Simulation summary

BiW2Se3SBr2Cl (P-1), (001) surface by r2SCAN => VBM depth below vacuum 5.24 eV
Dy3YN4 (P63/mmc), (0001) surface by r2SCAN (remark: 4f levels left out) => VBM depth below vacuum 3.53 eV